r2SCAN run on BaGe2 (barium digermanide) [No. 191] finished: mass density = 5.516 g cm⁻³, average nearest-neighbor distance = 2.913 Å, a = 4.487 Å, cell parameter along the c axis = 4.879 Å, mean distance between the germanium site and the 3 closest atoms = 2.590 Å; vs expt.: BaGe2 (orthorhombic BaSi2 type, Pnma): density = 5.14 g/cm³
HSE06 run on RbPbI3 [R-3c] finished: mass density = 4.614 g cm⁻³, average nearest-neighbor distance = 3.307 Å, a = 8.918 Å, cell parameter along the c axis = 21.11 Å, mean distance between the iodine site and the 2 closest atoms = 3.215 Å
r2SCAN run on Ba2 Co1 Mg4 Pt1 [No. 6] finished: mass density = 4.755 g cm⁻³, average nearest-neighbor distance = 2.887 Å, a = 8.861 Å, cell length b = 8.386 Å, cell parameter along the c axis = 8.880 Å, lattice angle β of the conventional cell = 96.38 °
HSE06 run on LuAlO3 [R3m] finished: mass density = 8.277 g cm⁻³, average nearest-neighbor distance = 1.921 Å, a = 5.176 Å, cell parameter along the c axis = 6.484 Å, mean distance between the lutetium site and the 3 closest atoms = 2.325 Å; vs expt.: LuAlO3 (perovskite, Pnma): density = 8.34 g/cm³ (single crystal)